DFT results

When BiTe (Fm-3m) is calculated with N12-SX, the theoretical E<sub>g</sub> is 0.0 eV.